BaSrCaRuO₆ [I4̄] by HSE => total magnetic moment per atom 0.20 μ_B/atom
NiCuAl₂ [Cm] by r²SCAN => formation energy -0.41 eV atom⁻¹
CsGaCl₃ [P1̄] by HSE => computed band-gap energy 5.00 eV
CaIn₂PbBr₆ [R3], uniaxial strain ε = -1.5% along [0001] by sX-LDA => computed direct gap Eg,dir 3.366 eV
GaAl₃N₃As [Pm], uniaxial strain ε = +1.6% along [100] by DFT-LDA => cell volume per atom 12.9 Å^3/atom
TiV3C2P2 [P3m1] by HSE => elastic stiffness constant C33 450.5 GPa, elastic stiffness constant C44 234.3 GPa, Poisson's ratio (Voigt–Reuss–Hill average) 0.216, polycrystalline longitudinal elastic wave velocity vl 9.365 km s⁻¹, vt (polycrystal) 5.633 km s⁻¹, elastic Debye temperature θD 832.0 K
CdZn7Te8 [P3m1] by GGA-PBEsol => conduction-band effective mass 0.08 m_0
KRbO [P4/nmm] by SevenNet-l3i5 (machine-learned potential) => cell volume per atom 25.7 Å^3/atom